Calculations on Sb substituting for Si in Pd5Si in Cmcm (1 in 6) with r2SCAN+rVV10 yield a substitution energy of 1.24 eV.
Calculations on a N_C center in HfZrC in P3m1, No. 156 (1 out of 9) with r2SCAN+D3(BJ)-ATM yield a substitution energy of -1.96 eV.
With r²SCAN, we obtain for a Ta_Nb center in TiNbV4 in F-43m, No. 216 (1 out of 4) a substitution energy of -0.15 eV.
Calculations on an In_Mg center (site 1 of 2) in high-pressure clinoenstatite (magnesium metasilicate) (1 out of 12) with PET-OMat-S+D3(BJ) (machine-learned potential) yield a substitution energy of 3.36 eV.
With rev-vdW-DF2, we obtain for Bi substituting for Te (site 2 of 3) in WMo3Se5Te3 in Pm (1 in 6) (remark: doubtful: it includes the strain energy of another functional's geometry) a substitution energy of 1.33 eV.
Calculations on a P_Se center (site 6 of 7) in ordered Sn0.75Ge0.25S0.25Se1.75 in Cm, No. 8 (1 out of 21) with LDA (remark: doubtful: it includes the strain energy of another functional's geometry) yield a substitution energy of 1.53 eV.
Calculations on an In_Al center in L12 titanium trialuminide in Pm-3m, No. 221 (1 out of 24) with TM (remark: doubtful: it includes the strain energy of another functional's geometry) yield a substitution energy of 0.71 eV.
With r2SCAN+D3(BJ)-ATM, we obtain for a N_O center in Sr3CaIrO6 in R-3c, No. 167 (1 out of 24) (remark: doubtful: the cells may differ in a second way, such as a distortion that only some of them made, so their differences needn't come from the stated change) a substitution energy of 3.58 eV.
Calculations on a Pb_In center in MgPd3In3 in R-3m, No. 166 (1 out of 12) with LDA (remark: doubtful: it includes the strain energy of another functional's geometry) yield a substitution energy of 0.78 eV.
With LAK, we obtain for Sr substituting for K (6-fold site) in K3ReH6 in Fm-3m (1 in 12) (remark: doubtful: it includes the strain energy of another functional's geometry) a substitution energy of -0.32 eV.
Calculations on an I_Te center in Pb3S2Te in P-1, No. 2 (1 out of 4) with LDA (remark: doubtful: it includes the strain energy of another functional's geometry) yield a substitution energy of -0.33 eV.
With GGA-PBEsol, we obtain for a Sb_Bi center in bismuth orthoborate in P2_1/c, No. 14 (1 out of 8) (remark: doubtful: the cell isn't fully relaxed) a substitution energy of 0.19 eV.